Calculated properties

Task: estimate the r2SCANh result for Al5Cr2V5O18 [P-1, #2].
Answer: volume per atom 9.3 Å3/atom

Q: What does r2SCAN+rVV10 give for GaGeSe [R-3m]?
A: The mass density is 5.09 g cm⁻³, the decomposition energy ΔE_d (compound minus competing phases) is 8 meV atom⁻¹ and the E_coh per atom is 3.71 eV/atom.

Q: What does r²SCAN give for NaSr4AuS4 [Cmcm]?
A: The mass density is 4.31 g cm⁻³, the E_coh per atom is 4.35 eV/atom and the total DOS at the Fermi energy is 0.02 per eV per atom.

Q: What does r²SCAN give for WPt4 [I4/m, #87]?
A: The mass density is 21.05 g cm⁻³, the decomposition energy ΔE_d (compound minus competing phases) is -12 meV atom⁻¹, the E_coh per atom is 6.40 eV/atom and the total DOS at the Fermi energy is 0.82 per eV per atom.

Task: estimate the HSE06 result for Ag2TiS3 [Cmce].
Answer: computed band gap E_g 0.96 eV

Task: estimate the r2SCAN+rVV10 result for Na2EuInSb2 [Pmc2_1, #26].
Answer: site magnetic moment (max.) 6.89 μB, saturation magnetic polarisation J_s 0.00 T, magnitude of the spin polarisation P at the Fermi energy 0.00 % and energy of the lowest non-ferromagnetic order relative to the ferromagnetic state -8 meV per magnetic atom

Q: What does r2SCAN+rVV10 give for CsNi3Ge3 [P-3m1, #164]?
A: The heat of formation is -0.20 eV/atom.

Task: estimate the RPBE result for the (100) surface of rocksalt HfN (slab: large).
Answer: H adsorption energy (RPBE) -0.41 eV

Q: What does r²SCAN give for TiPt6In2 [P-3m1]?
A: The shear elastic modulus is 76 GPa and the modulus of elasticity in tension is 200 GPa.

Q: What does r²SCAN give for NaPaO3 [R-3, #148]?
A: The mass density is 6.39 g cm⁻³, the decomposition energy ΔE_d (compound minus competing phases) is 81 meV atom⁻¹ and the E_coh per atom is 6.43 eV/atom.

Q: What does r²SCAN give for the (10-13) surface of Hf2BP [P6_3/mmc, #194]?
A: The surface energy γ is 2.21 J/m2.

Task: estimate the r²SCAN result for BaReO3 [P6_3/mmc, #194].
Answer: shear elastic modulus 75 GPa and modulus of elasticity in tension 194 GPa

Q: What does r2SCAN+U give for the (111) surface of Ge2V2O7 [C2/c, #15]?
A: The surface energy γ is 0.82 J/m2.

Q: What does HSE06 without dispersion (on r2SCAN+rVV10's structures) give for Zr(CO3)(OH)2 [P2_1, #4] (scheme: MBD-FI, parts: layers)?
A: The E_exf (HSE06, no dispersion) is 58.2 meV/Å^2.

Task: estimate the r²SCAN result for Ti3VC4 [Pm-3m, #221].
Answer: mass density 5.14 g cm⁻³, decomposition energy ΔE_d (compound minus competing phases) 26 meV atom⁻¹, E_coh per atom 7.00 eV/atom and total DOS at the Fermi energy 0.29 per eV per atom

Task: estimate the r²SCAN result for HfTaIr6 [Fm-3m, #225].
Answer: volume per atom 15.0 Å3/atom